DFT results

## LaAl(PO4)2 [P-3]
DFT-r2SCAN results
bulk over shear modulus: 1.14
longitudinal sound speed: 6.24 km/s
transverse sound speed: 3.96 km/s
mean sound speed: 4.36 km/s
Debye temperature: 574 K
minimum lattice thermal conductivity: 1.5 W/(m K)